Formula, Case, Functional, Remark, "Incorporation energy at the lowest-energy site (relative to the isolated gas species, negative if bound, median of 5 supercells) [eV]", "Solution energy E_sol including ZPE at the lowest-energy site (vs. the free gas, negative = bound, median of 5 cells) [eV]"
amorphous SiO2 of low density, one CO molecule, r2SCAN+rVV10, not checked against measurements; the glass is a bond-switching model, -0.29, -0.27